Computed values

Calculations on Cr substituting for Mg in spinel MgV2O4 (space group Fd-3m) (1 in 4) with HSE06 (remark: not the ground state) yield a DOS within ~0.4 eV of E_F of 0.011 states/eV per atom, a total spin magnetic moment of the cell of 20 Bohr magnetons and a largest single-site spin moment (m_max) of 3.161 Bohr magnetons. With r2SCAN, we obtain for Mo2Pt4Ni3 (space group C2/m, monoclinic) a DOS within ~0.4 eV of E_F of 0.658 states/eV per atom. Calculations on a substitutional Co atom (Co_Sn) in α-Sn (1 of 32 replaced) with HSE06 (remark: doubtful) yield a DOS within ~0.4 eV of E_F of 0.201 states/eV per atom, a degree of spin polarisation around E_F of 27.62 % and a total spin magnetic moment of the cell of 2.111 Bohr magnetons. Calculations on a neutral Zn vacancy (site 3 of 5) in La2Zn7Ga (space group P-4m2) (30-atom cell) with PBEsol yield a DOS within ~0.4 eV of E_F of 0.588 states/eV per atom. Calculations on a Pd dopant on an Au site (Pd_Au) (next to 10 Au and 2 Ni) in NiAu7 (space group Fm-3m, cubic) (1 of 28 replaced) with WC (remark: doubtful) yield a DOS within ~0.4 eV of E_F of 0.558 states/eV per atom. Calculations on an Au dopant on a Co site (Au_Co) in BaLa2Co (space group R3m, rhombohedral) (1 of 7 replaced) with HISS yield a DOS within ~0.4 eV of E_F of 0.909 states/eV per atom. Calculations on a neutral Au vacancy defect (Vac_Au) in AgAu2InSb2 (space group P-4m2, tetragonal) (24-atom simulation cell) with r2SCAN yield a DOS within ~0.4 eV of E_F of 0.373 states/eV per atom. Calculations on Nb3Te2Se4 (space group P1, triclinic) with r²SCAN+D3(BJ) yield a DOS within ~0.4 eV of E_F of 0.730 states/eV per atom and an alloy formation enthalpy from the R3m parent compounds NbSe2 and NbTe2 of 8.439 meV atom⁻¹. With r²SCAN+D3(BJ)-ATM, we obtain for Zr5NbC5 (space group C2/m, monoclinic) a DOS within ~0.4 eV of E_F of 0.315 states/eV per atom. With LDA, we obtain for Y6PAs5 (space group C2/m, monoclinic) a DOS within ~0.4 eV of E_F of 0.119 states/eV per atom. With r2SCAN, we obtain for neutral antisite Ir on the Ti sublattice (Ir_Ti) in Ti2Ir9Ni (space group P4/mmm, tetragonal) (48-atom simulation cell) a DOS within ~0.4 eV of E_F of 0.899 states/eV per atom. Calculations on Zr6C2N (space group P42/mnm, tetragonal) with HISS yield a DOS within ~0.4 eV of E_F of 0.411 states/eV per atom. With PBEsol, we obtain for neutral antisite vanadium on the Ta sublattice in TaVRh6 (space group P4/mmm, tetragonal) (32-atom simulation cell) a DOS within ~0.4 eV of E_F of 0.673 states/eV per atom. With PBEsol, we obtain for Ba2Ag4Sn3Ge (space group P-4m2, tetragonal) a DOS within ~0.4 eV of E_F of 0.485 states/eV per atom. Calculations on a Zn dopant on a Si site (Zn_Si) (next to 2 Si and 6 Zr) in ZrSi2 (space group C2/c, monoclinic) (1 of 20 replaced) with r²SCAN+rVV10 yield a DOS within ~0.4 eV of E_F of 0.194 states/eV per atom. Calculations on neutral antisite Se on the Te sublattice (Se_Te) in Sn3TeSe3 (space group P21/m, monoclinic) (28-atom simulation cell) with HSE06 yield a DOS within ~0.4 eV of E_F of 0.275 states/eV per atom. With r2SCAN, we obtain for a neutral P-on-Al antisite in AlB3PAs3 (space group Pm) (32-atom cell) a DOS within ~0.4 eV of E_F of 0.083 states/eV per atom. With PBEsol, we obtain for Cd substituting for Pd (next to 4 Mg and 8 Pd) in MgCoPd6 (space group P4/mmm) (1 in 24) a DOS within ~0.4 eV of E_F of 1.053 states/eV per atom, a degree of spin polarisation around E_F of -36.10 %, a total spin magnetic moment of the cell of 12.54 Bohr magnetons and a largest single-site spin moment (m_max) of 2.089 Bohr magnetons. With N12, we obtain for a Sb dopant on a Si site (Sb_Si) (site 3 of 10) in Si5C (space group Cm, monoclinic) (1 of 30 replaced) a DOS within ~0.4 eV of E_F of 0.108 states/eV per atom. With r²SCAN+rVV10, we obtain for RuBi2O6 (space group C2/m) a DOS within ~0.4 eV of E_F of 0.270 states/eV per atom. With r²SCAN+SOC, we obtain for neutral antisite Ga on the Au sublattice (Ga_Au) in Y3Au2Ga (space group P4/mmm, tetragonal) (24-atom simulation cell) a DOS within ~0.4 eV of E_F of 0.551 states/eV per atom. Calculations on a Sn dopant on a Ga site (Sn_Ga) in PtPdAgGa (space group P4mm, tetragonal) (1 of 8 replaced) with mBEEF yield a DOS within ~0.4 eV of E_F of 0.271 states/eV per atom. With r2SCAN, we obtain for MgPtPd2 (space group P4/mmm, tetragonal) a DOS within ~0.4 eV of E_F of 0.778 states/eV per atom. Calculations on ScZr3S (space group Pm-3m, cubic) with MS-PBEl yield a DOS within ~0.4 eV of E_F of 0.871 states/eV per atom. With r2SCAN, we obtain for an As dopant on a Ge site (As_Ge) in La2Co2GeSi (space group P4mm, tetragonal) (1 of 4 replaced) a DOS within ~0.4 eV of E_F of 0.629 states/eV per atom, a degree of spin polarisation around E_F of 5.99 %, a total spin magnetic moment of the cell of 4.279 Bohr magnetons and a largest single-site spin moment (m_max) of 0.817 Bohr magnetons. Calculations on a neutral Ge vacancy defect (Vac_Ge) in YCuMnGe2 (space group I-4m2, tetragonal) (25-atom simulation cell) with HSE12s yield a DOS within ~0.4 eV of E_F of 0.291 states/eV per atom, a degree of spin polarisation around E_F of -14.08 %, a total spin magnetic moment of the cell of 22.34 Bohr magnetons and a largest single-site spin moment (m_max) of 4.481 Bohr magnetons. Calculations on Mg3Y3AuAgCu (space group P3, trigonal) with BLYP yield a DOS within ~0.4 eV of E_F of 0.822 states/eV per atom. With HLE17, we obtain for a neutral B interstitial in Mg3Zn8Ga (space group Cm) (36-atom cell) a DOS within ~0.4 eV of E_F of 0.283 states/eV per atom. With rVV10, we obtain for a F dopant on a S site (F_S) in 2H-NbS2 (space group P63/mmc, hexagonal) (1 of 16 replaced) a DOS within ~0.4 eV of E_F of 0.657 states/eV per atom. With MS1, we obtain for a neutral Nb vacancy defect (Vac_Nb) (site 1 of 2) in Nb4ZnAlC2 (space group P-6m2, hexagonal) (32-atom simulation cell) a DOS within ~0.4 eV of E_F of 0.405 states/eV per atom. With HSE06, we obtain for a neutral Ni vacancy defect (Vac_Ni) (site 5 of 5) in LaScNi10 (space group Pmmm, orthorhombic) (24-atom simulation cell) (remark: doubtful: the cells may be in different spin or electronic states, so their differences needn't come from the stated change) a DOS within ~0.4 eV of E_F of 0.327 states/eV per atom, a degree of spin polarisation around E_F of -15.29 %, a total spin magnetic moment of the cell of 9.251 Bohr magnetons and a largest single-site spin moment (m_max) of 0.992 Bohr magnetons. Calculations on a neutral Ti vacancy (site 2 of 2) in Ti3InS6 (space group P-3m1) (30-atom cell) with r²SCAN+rVV10 yield a DOS within ~0.4 eV of E_F of 0.270 states/eV per atom.